First-principles data

- In7N2PAs4 (Imm2): GGA-PBEsol incompressibility 71 GPa
- ordered TiRhAs0.25P0.75 (P-43m): GGA-PBEsol incompressibility 185 GPa
- Co2Pd3Ni (P3m1): PET-OMat-S (machine-learned potential) incompressibility 177 GPa
- GdSbO4 (P2/c): GGA-PBEsol incompressibility 130 GPa
- ordered Pt2Al2.5In0.5 (Cm): PET-OMat-S (machine-learned potential) incompressibility 142 GPa
- AlSiS3 (P-31m): rev-vdW-DF2 incompressibility 41 GPa
- TiNb5Ta2C6 (Amm2): PET-OMAD-S (machine-learned potential) incompressibility 248 GPa
- Ag3RhPt5 (Fmm2): PET-OMAD-S (machine-learned potential) incompressibility 203 GPa
- RbNaPb2As2 (P3m1): GGA-PBEsol incompressibility 24 GPa
- TaPt3Ni (C2/c): GGA-PBEsol incompressibility 277 GPa
- Ti3CoIr2Rh3Al3 (Imm2): GGA-PBEsol incompressibility 224 GPa
- Co2Ni7 (P-31m): GGA-PBEsol incompressibility 233 GPa